Computed values

F-43m SiGe(110) on P213 RuSi(110) by r2SCAN+rVV10 with HSE06 band edges → VBM of SiGe relative to RuSi 0.00429 eV, CBM of SiGe relative to RuSi 0.316 eV
F-43m AlSb(110) on R-3m NaScO2(10-14) by r2SCAN+rVV10 with HSE06 band edges → VBM of AlSb relative to NaScO<sub>2</sub> 2.49 eV, CBM of AlSb relative to NaScO<sub>2</sub> -1.74 eV
tetragonal MgF<sub>2</sub> (101) on a trigonal MgO<sub>2</sub>H<sub>2</sub> (0001) substrate by r2SCAN+rVV10 with HSE06 band edges → VBM of MgF<sub>2</sub> relative to MgO<sub>2</sub>H<sub>2</sub> -4.15 eV, CBM of MgF<sub>2</sub> relative to MgO<sub>2</sub>H<sub>2</sub> -1.06 eV
rock-salt KF (100) on a spinel MgSc<sub>2</sub>S<sub>4</sub> (110) substrate, coincidence cell 2 by r2SCAN+rVV10 with HSE06 band edges → VBM of KF relative to MgSc<sub>2</sub>S<sub>4</sub> -2.39 eV, CBM of KF relative to MgSc<sub>2</sub>S<sub>4</sub> 3.40 eV
cubic BaZrO<sub>3</sub> (100) on a cubic LaP (100) substrate by r2SCAN+rVV10 with HSE06 band edges → VBM of BaZrO<sub>3</sub> relative to LaP -3.46 eV, CBM of BaZrO<sub>3</sub> relative to LaP 1.15 eV
cubic SrCl<sub>2</sub> (111) on a trigonal GeO<sub>2</sub> (10-10) substrate by r2SCAN+rVV10 with HSE06 band edges → VBM of SrCl<sub>2</sub> relative to GeO<sub>2</sub> 1.13 eV, CBM of SrCl<sub>2</sub> relative to GeO<sub>2</sub> 2.35 eV
F-43m ZnS(100) on P63mc ZnO(11-20) by r2SCAN+rVV10 with HSE06 band edges → VBM of ZnS relative to ZnO 0.396 eV, CBM of ZnS relative to ZnO 1.28 eV [observed: the interface of ZnS with ZnO: valence band offset 1.7 eV (ZnS's edge is the higher, film, 298 K, UPS), conduction band offset 2.15 eV (ZnS's edge is the higher, film, 298 K, derived from measured valence offset and bandgap difference, UPS plus bandgaps)]
half-Heusler ZrCoBi (110) on a zinc-blende AlSb (110) substrate by r2SCAN+rVV10 with HSE06 band edges → VBM of ZrCoBi relative to AlSb 0.381 eV, CBM of ZrCoBi relative to AlSb 0.122 eV